First-principles data

r2SCAN+rVV10 gives a freestanding (100)-oriented ZrO$_{2}$ thin film 6 cation layers thick, cut from the ferroelectric orthorhombic Pca2_1 phase (Ps ∥ c, clean 1×2 surface supercell, 1 Al_Zr and 1 F_O per 51 Å² cell, placed in the surface cation layer) (remark: not checked against measurements; the doped film is only metastable) a mean effective coordination number of Al of 3.9, a mean bond length of Al of 1.773 Å, a mean Bader charge of Al of 2.48 e, a mean number of cations bound to F of 1, a mean bond length of F of 1.930 Å and a mean Bader charge of F of -0.72 e.